First-principles data

Calculations on CdZn4O5 (space group Cmc21) with r2SCAN yield a density of 6.00 g/cm³, an energy above competing phases of 20 meV/atom and a cohesive energy of 3.66 eV/atom.